First-principles data

Cs4Pd2Te3Se (Cmc21, no. 36), Cm ordered phase, 50% dissimilar pairs; optB88-vdW (remark: doubtful: it includes the strain energy of another functional's geometry); ΔE vs. Pm order 1.738 meV/atom
Ca3SnF2 (Cmcm); N12-SX; calculated band-gap energy 1.32 eV